| formula | case | functional | remark | switching barrier [meV per formula unit] | energy of the reversed state relative to the start, with the dopants left in place [meV per formula unit] | spontaneous polarization (half the charge switched along c) [μC/cm²] |
|---|---|---|---|---|---|---|
| Si-doped wurtzite AlN with Si on 6.25% of cation sites and charge-compensating vacancies on 2.08% of cation sites | (0001) film, -2% biaxial strain, Al₄₄Si₃N₄₈ SQS cell, homogeneous polarization switching via the h-BN-like structure | r2SCAN+rVV10 | not checked against measurements | 557.7 | -0.2 | 146.4 |